{"compound": "[MoO3(C2H4NO2)(OH)]²⁻ in aqueous solution", "system": "trigonal bipyramidal, singlet, ligand bound by 1 amine N; ligand, in any protonation state: glycinate", "method": "B3LYP-D4/C-PCM with 12 explicit outer waters", "mean coordination bond length ⟨Mo–N(amine)⟩ [Å]": 2.573, "d_avg(Mo=O) [Å]": 1.750, "average Mo–O distance to the hydroxo ligands [Å]": 1.928, "number of hydrogen bonds donated to outer-sphere water molecules": 0.00, "number of hydrogen bonds donated to the solute by outer-shell water molecules": 10}